a-InGaZnO (In:Ga:Zn = 1:3:2), O atom (neighbours Ga at 1.85 Å (which has 4 O), Ga at 2.13 Å (5 O), In at 2.22 Å (4 O), In at 2.61 Å (4 O); 2.95 Å from the defect) at an O vacancy with one H 2.4 Å away (charge 0; as H on metal; the missing O was bonded to 2 In, 1 Ga and 1 Zn; the metals nearest to the vacant site are In at 2.0 Å, In at 2.1 Å, Ga at 2.2 Å, Zn at 2.5 Å and Zn at 3.6 Å)
functional: r2SCAN
remark: a learned potential made the glass; this form is never the stable one in HSE06
l = 0 component of the spin population in the atom's PAW augmentation sphere: 0.015 electrons
p-orbital spin population in the atom's PAW sphere: 0.064 electrons

amorphous In-Ga-O with In:Ga = 1:1, O atom (neighbours Ga at 1.86 Å (which has 4 O), Ga at 1.93 Å (4 O), In at 2.15 Å (5 O); 2.95 Å from the defect) at an O vacancy with one H 3.2 Å away (charge 0; as H on metal; the missing O was bonded to 1 In and 2 Ga; the metals nearest to the vacant site are In at 1.6 Å, Ga at 2.0 Å, Ga at 2.7 Å, Ga at 3.5 Å and In at 3.7 Å)
functional: r2SCAN
remark: a learned potential made the glass; this form is never the stable one in HSE06
l = 0 component of the spin population in the atom's PAW augmentation sphere: 0.005 electrons
p-orbital spin population in the atom's PAW sphere: 0.056 electrons

a-InGaZnO (In:Ga:Zn = 1:4:1), In atom (neighbours O at 2.06, 2.11, 2.15, 2.16 and 2.25 Å; nearest metal Zn at 3.07 Å; 4.35 Å from the defect) at an O vacancy with one H 3.7 Å away (charge 0; as H on metal; the missing O was bonded to 3 Ga; the metals nearest to the vacant site are Ga at 1.5 Å, Zn at 2.1 Å, Ga at 2.6 Å, Ga at 3.1 Å and In at 4.0 Å)
functional: r2SCAN
remark: a learned potential made the glass; this form is never the stable one in HSE06
l = 0 component of the spin population in the atom's PAW augmentation sphere: 0.002 electrons
p-orbital spin population in the atom's PAW sphere: 0.001 electrons
d component of the site-projected spin magnetisation (PAW sphere): 0.001 electrons

a-InGaZnO (In:Ga:Zn = 3:2:1), O atom (neighbours Ga at 1.94 Å (which has 5 O), Ga at 1.96 Å (4 O), In at 2.20 Å (4 O), In at 2.54 Å (6 O); 2.74 Å from the defect) at an O vacancy with one H 2.8 Å away (charge 0; as H on metal; the missing O was bonded to 1 In, 1 Ga and 2 Zn; the metals nearest to the vacant site are Ga at 2.0 Å, In at 2.0 Å, Zn at 2.2 Å, Zn at 2.5 Å and In at 3.6 Å)
functional: r2SCAN
remark: a learned potential made the glass; it may ionize in a larger cell; this form is never the stable one in HSE06
l = 0 component of the spin population in the atom's PAW augmentation sphere: 0.013 electrons
p-orbital spin population in the atom's PAW sphere: 0.081 electrons

low-density a-InGaZnO$_{4}$ model with ρ = 5.53 g·cm⁻³, Zn atom (neighbours O at 1.96, 1.97, 2.04 and 2.05 Å; nearest metal In at 3.13 Å; 5.34 Å from the defect) at an O vacancy holding one H (charge 0; as H on metal; the missing O was bonded to 2 In and 1 Ga; nearest metals In at 1.7 Å, In at 2.1 Å, Ga at 2.9 Å, Zn at 3.0 Å and Ga at 3.1 Å)
functional: r2SCAN
remark: a learned potential made the glass; it may ionize in a larger cell; this form is never the stable one in HSE06
l = 0 component of the spin population in the atom's PAW augmentation sphere: 0.004 electrons
p-orbital spin population in the atom's PAW sphere: 0.003 electrons
d component of the site-projected spin magnetisation (PAW sphere): 0.002 electrons

a-InGaZnO (In:Ga:Zn = 2:1:2), In atom (neighbours O at 2.16, 2.22, 2.27 and 2.30 Å; nearest metal In at 3.10 Å; 3.08 Å from the defect) with the most spin in its sphere at an O vacancy holding one H (charge 0; as H on metal; the missing O was bonded to 1 In and 3 Zn; nearest metals Zn at 1.8 Å, Zn at 2.3 Å, Zn at 2.3 Å, In at 3.1 Å and Zn at 3.6 Å)
functional: LAK on r2SCAN geometries
remark: a learned potential made the glass; this form is never the stable one in HSE06
l = 0 component of the spin population in the atom's PAW augmentation sphere: 0.187 electrons
p-orbital spin population in the atom's PAW sphere: 0.092 electrons
d component of the site-projected spin magnetisation (PAW sphere): -0.005 electrons

amorphous Ga-Zn-O with Ga:Zn = 1:2, Ga atom (neighbours O at 1.83, 1.84 and 1.90 Å; H at 1.65 Å; nearest metal Ga at 3.04 Å; 1.65 Å from the defect) at an O vacancy holding one H (charge 0; as H on metal; the missing O was bonded to 1 Ga and 3 Zn; nearest metals Zn at 1.7 Å, Zn at 2.0 Å, Zn at 2.1 Å, Ga at 2.2 Å and Zn at 3.3 Å)
functional: LAK on r2SCAN geometries
remark: a learned potential made the glass; this form is never the stable one in HSE06
l = 0 component of the spin population in the atom's PAW augmentation sphere: 0.032 electrons
p-orbital spin population in the atom's PAW sphere: 0.044 electrons
d component of the site-projected spin magnetisation (PAW sphere): 0.006 electrons

amorphous Ga-Zn oxide (Ga:Zn = 2:1), Zn atom (neighbours O at 1.92, 1.95, 2.05 and 2.15 Å; nearest metal Ga at 2.95 Å; 5.34 Å from the defect) at an O vacancy holding one H (charge 0; as H on metal; the missing O was bonded to 3 Ga; nearest metals Ga at 2.2 Å, Ga at 2.3 Å, Ga at 2.4 Å, Ga at 2.7 Å and Zn at 3.0 Å)
functional: r2SCAN
remark: a learned potential made the glass; this form is never the stable one in HSE06
l = 0 component of the spin population in the atom's PAW augmentation sphere: 0.002 electrons
p-orbital spin population in the atom's PAW sphere: 0.000 electrons
d component of the site-projected spin magnetisation (PAW sphere): 0.000 electrons

a-InGaZnO (In:Ga:Zn = 10:1:1), In atom (neighbours O at 2.05, 2.10, 2.12 and 2.16 Å; nearest metal In at 3.13 Å; 2.19 Å from the defect) at an O vacancy (charge +1; the missing O was bonded to 3 In; nearest metals In at 2.2 Å, In at 2.3 Å, In at 2.8 Å, Zn at 3.6 Å and In at 3.7 Å)
functional: r2SCAN
remark: a learned potential made the glass; it may ionize in a larger cell; this form is never the stable one in HSE06
l = 0 component of the spin population in the atom's PAW augmentation sphere: 0.030 electrons
p-orbital spin population in the atom's PAW sphere: 0.023 electrons
d component of the site-projected spin magnetisation (PAW sphere): 0.012 electrons

amorphous In-Zn oxide (In:Zn = 2:1), O atom (neighbours In at 2.10 Å (which has 6 O), In at 2.11 Å (6 O), Zn at 2.14 Å (5 O), In at 2.18 Å (4 O); 2.85 Å from the defect) at an O vacancy holding one H (charge 0; as H on metal; the missing O was bonded to 2 In and 1 Zn; nearest metals In at 2.1 Å, In at 2.2 Å, Zn at 2.8 Å, In at 3.5 Å and Zn at 3.7 Å)
functional: LAK on r2SCAN geometries
remark: a learned potential made the glass; it may ionize in a larger cell; this form is never the stable one in HSE06
l = 0 component of the spin population in the atom's PAW augmentation sphere: 0.009 electrons
p-orbital spin population in the atom's PAW sphere: 0.065 electrons

amorphous In-Ga-Zn oxide (In:Ga:Zn = 2:1:3), In atom (neighbours O at 2.20, 2.20, 2.24, 2.28 and 2.37 Å; nearest metal Zn at 2.99 Å; 2.13 Å from the defect) with the most spin in its sphere at an O vacancy with one H 2.9 Å away (charge 0; as H on metal; the missing O was bonded to 3 In; the metals nearest to the vacant site are In at 2.1 Å, In at 2.5 Å, In at 2.6 Å, Ga at 2.7 Å and Ga at 3.1 Å)
functional: HSE06 on r2SCAN geometries
remark: a learned potential made the glass; the structure isn't a minimum in HSE06; it may ionize in a larger cell; this form is never the stable one in HSE06
l = 0 component of the spin population in the atom's PAW augmentation sphere: 0.176 electrons
p-orbital spin population in the atom's PAW sphere: 0.068 electrons
d component of the site-projected spin magnetisation (PAW sphere): 0.004 electrons

a-InGaZnO (In:Ga:Zn = 1:1:2), In atom (neighbours O at 2.09, 2.16, 2.16, 2.31 and 2.57 Å; nearest metal Ga at 3.18 Å; 2.05 Å from the defect) with the most spin in its sphere at an O vacancy with one H 3.6 Å away (charge 0; as H on metal; the missing O was bonded to 1 In, 1 Ga and 2 Zn; the metals nearest to the vacant site are In at 2.0 Å, In at 2.0 Å, Zn at 2.1 Å, Ga at 2.6 Å and Zn at 3.3 Å)
functional: r2SCAN
remark: a learned potential made the glass; it may ionize in a larger cell; this form is never the stable one in HSE06
l = 0 component of the spin population in the atom's PAW augmentation sphere: 0.064 electrons
p-orbital spin population in the atom's PAW sphere: 0.038 electrons
d component of the site-projected spin magnetisation (PAW sphere): 0.009 electrons

a-InGaZnO (In:Ga:Zn = 2:3:1), Ga atom (neighbours O at 1.86, 1.86 and 1.88 Å; nearest metal Ga at 2.82 Å; 1.63 Å from the defect) with the most spin in its sphere at an O vacancy with one H 2.3 Å away (charge 0; as H on metal; the missing O was bonded to 2 Ga and 1 Zn; the metals nearest to the vacant site are Ga at 1.6 Å, Zn at 2.6 Å, Ga at 2.9 Å, Zn at 3.4 Å and Ga at 3.4 Å)
functional: LAK on r2SCAN geometries
remark: a learned potential made the glass; this form is never the stable one in HSE06
l = 0 component of the spin population in the atom's PAW augmentation sphere: 0.177 electrons
p-orbital spin population in the atom's PAW sphere: 0.131 electrons
d component of the site-projected spin magnetisation (PAW sphere): -0.003 electrons

amorphous In-Ga-Zn oxide (In:Ga:Zn = 5:1:6), In atom (neighbours O at 2.06, 2.06, 2.07 and 2.07 Å; nearest metal Zn at 3.03 Å; 2.27 Å from the defect) at an O vacancy (charge +1; the missing O was bonded to 2 In and 2 Zn; nearest metals Zn at 2.1 Å, In at 2.1 Å, Zn at 2.2 Å, In at 2.3 Å and Ga at 3.7 Å)
functional: HSE06 on r2SCAN geometries
remark: a learned potential made the glass; the structure isn't a minimum in HSE06; it may ionize in a larger cell; this form is never the stable one in HSE06
l = 0 component of the spin population in the atom's PAW augmentation sphere: 0.011 electrons
p-orbital spin population in the atom's PAW sphere: 0.004 electrons
d component of the site-projected spin magnetisation (PAW sphere): 0.004 electrons